DFT results

isolated slab with 8 metal-atom layers built from bulk ferroelectric Pca21 HfO$_2$ in the (001) orientation, polar c axis, in-plane lattice parameters relaxed, as-cut surface areas, clean surfaces, faces labeled by the as-cut polarization by HSE06 on r2SCAN+rVV10 geometries (remark: not checked against measurements; the film left that phase as it relaxed, and what it became depends on the search) -> slab energy in excess of the bulk crystal divided by the total area of both surfaces 1.112 J/m^2, ΔE vs. bulk monoclinic (P21/c) 299.7 meV per cation, vacuum level of the positively polarized surface relative to the negatively polarized surface 0.00 eV